Computed values

Ga3AlNAs3 (P3m1) | SCAN | density of states within about 0.2 eV of the Fermi energy: 0.064 states/eV per atom
NiAs-type magnesium telluride, under biaxial strain of +3% in the (0001) plane | r²SCAN | theoretical minimum vertical band gap: 1.960 eV; vs experiment: unstrained MgTe (zincblende, F-43m): band gap = 3.4 eV (direct, low temperature)
Zr$_6$RuCd$_2$ (P$\bar{6}$2m) | WC (remark: doubtful: it includes the strain energy of another functional's geometry) | formation enthalpy: -0.18 eV/atom
Si$_3$H$_{10}$Cl$_2$N$_2$O$_4$ (P$\bar{1}$) | rVV10 | shear modulus (VRH average): 3.95 GPa | E$_{Hill}$: 10.97 GPa | Hill-averaged Poisson ratio: 0.388
C$_6$H$_4$ClNO$_2$ (P1), at 2 gigapascals | HSE06+D3(BJ) (remark: doubtful) | harmonic mean of the directional hole effective masses: 3.133 m_e
Ti2TaMoGeSi (Pm) | r²SCAN | shortest Ta–neighbor distance in the first coordination shell: 2.612 Å | maximum first-shell bond length around tantalum: 2.699 Å
Al$_2$SnGeSb$_2$Te$_8$ (Pm) | DFT-LDA (remark: doubtful: it includes the strain energy of another functional's geometry) | formation enthalpy: -0.21 eV/atom
UBiTe (P4/nmm) | HSE | density of states within about 0.2 eV of the Fermi energy: 0.264 states/eV per atom | near-E$_F$ spin polarization: 49.21 % | maximum site-projected spin moment: 2.696 μB